Compound, System, Functional, Remark, Potential energy change at 32.04 fs [eV], Potential energy change at 62.04 fs [eV], Potential energy change at 95.04 fs [eV], Potential energy change at 134.04 fs [eV], Potential energy change at 173.04 fs [eV], Potential energy change at 218.04 fs [eV]
"Cl-modified a-HfO₂ (O → 2 Cl, 7.5 per nm²), initially bare", "recoil ejection of HfCl3 from the surface, single trajectory, recoil energy 4.456 eV, whole HfCl₃ group kicked along the outward surface normal, 3 Hf–Cl bonds to the surface, group's Hf atom 1.39 Å below the topmost atom, 1.19 nm² cell, 0 K", r2SCAN molecular dynamics, a learned potential made the glass, 0.34, 0.66, 0.99, 1.25, 1.42, 1.51